Q: What does r2SCAN+rVV10 give for a Mn dopant on a Co site in CoCu₂Al₂ in I4mm (1 out of 5) (remark: doubtful: it includes the strain energy of another functional's geometry)?
A: The substitutional energy is 0.02 eV.

Q: What does PBEsol give for an Au dopant on a Ni site in Pd₃NiGa₄ in R3 (1 out of 4)?
A: The substitutional energy is 0.06 eV.